Calculated properties

[r²SCAN+rVV10] clean (-111) face of HfO2 in the monoclinic phase, surface O atom (bonded to H and 2 Hf; donating an H bond to S; 0.1 Å above the adsorbate-free surface's top heavy atom) beside reacted MeSH (split into CH3S (on Hf) and H (on O)), θ = 0.76 nm⁻² (remark: other products may be lower): r(O-H) = 0.97 Å, length of the shortest oxygen–hafnium bond = 2.13 Å, O-Hf bond length (max) = 2.17 Å, length of the hydrogen bond donated to sulfur, measured between H and the acceptor = 2.45 Å
[r²SCAN+rVV10] hydroxylated wurtzite ZnO(0001), with 5.6 bridging OH per nm², surface O atom (bonded to H and Zn, and to O of the adsorbate; donating an H bond to O; 0.5 Å above the adsorbate-free surface's top heavy atom) beside adsorbed atomic O, coverage 0.92 per nm² (remark: the slab has an unscreened polarization field; a bond of the surface opens): r(O-H) = 1.04 Å, r(O-Zn) = 2.06 Å, O–O_ads bond length = 1.48 Å, length of the hydrogen bond donated to oxygen, measured between H and the acceptor = 1.50 Å
[r²SCAN+rVV10] dimerized Ge(100) (2×1) with a monolayer of H, one on each dimer atom, O atom (in HO3Ru; bonded to H and Ru, and to Ge of the surface) of reacted RuO4 (split into GeHO3Ru (with GeH from the slab, on Ge) and O (on Ge)), θ = 0.78 nm⁻² (remark: other products may be lower): r(O-H) = 0.97 Å, r(O-Ru) = 2.04 Å, O–Ge bond length to the surface = 2.04 Å, vertical offset Δz from the highest non-H atom of the pre-adsorption surface = 2.0 Å